Calculated properties

[r2SCAN] Ag2As2O7 (No. 15): B/G ratio = 2.57, longitudinal sound velocity = 3.89 km s⁻¹, transverse wave speed cT = 1.97 km s⁻¹, mean acoustic wave velocity = 2.21 km s⁻¹, ΘD = 270 K, κph,min = 0.73 W/(m K)
[r2SCAN] calcium yttrium scandium sulfide (CaYSc2S4) (No. 10) (remark: metallic, and in good metals electrons carry most of the heat): B/G ratio = 1.61, longitudinal sound velocity = 6.77 km s⁻¹, transverse wave speed cT = 3.95 km s⁻¹, mean acoustic wave velocity = 4.38 km s⁻¹, ΘD = 483 K, κph,min = 1.1 W/(m K)